Computed values

orthorhombic Ca₂VO₄ (calcium vanadium oxide) (Pbam), antiferromagnetic order between adjacent (010) planes by rMS-RPBEl (remark: doubtful: it includes the strain energy of another functional's geometry) -> ΔE with respect to the FM-initialized state 0.30 meV per V atom
monoclinic La₅V₂O₁₂ (lanthanum vanadium oxide) (C2/m), antiferromagnetic order between adjacent (110) planes by r2SCAN (remark: doubtful) -> ΔE with respect to the FM-initialized state -95.11 meV per V atom
monoclinic HfVPt₂Se₈ (hafnium vanadium platinum selenide) (P2/m), spin polarisation off by rev-vdW-DF2 (remark: doubtful: it includes the strain energy of another functional's geometry) -> ΔE with respect to the FM-initialized state 142.7 meV per V atom
ZnV2O4 (R3m), spins alternating (11-20) planes by r2SCAN (remark: doubtful: it includes the strain energy of another functional's geometry) -> ΔE with respect to the FM-initialized state 361.3 meV per V atom
monoclinic YVOSe₂ (C2/m), antiferromagnetic order between adjacent (001) planes by r2SCAN (remark: doubtful: it includes the strain energy of another functional's geometry) -> ΔE with respect to the FM-initialized state 83.96 meV per V atom
monoclinic vanadium tetrafluoride (VF₄) (P2₁/c), antiferromagnetic order between adjacent (001) planes by LDA (remark: doubtful: it includes the strain energy of another functional's geometry) -> ΔE with respect to the FM-initialized state -6.31 meV per V atom
AlVNb2O8 (Cm), no spin by r2SCAN -> ΔE with respect to the FM-initialized state 1087 meV per V atom
rhombohedral MgVO₃ (magnesium vanadium oxide) (R-3), spin polarisation off by r2SCAN (remark: doubtful) -> ΔE with respect to the FM-initialized state 320.8 meV per V atom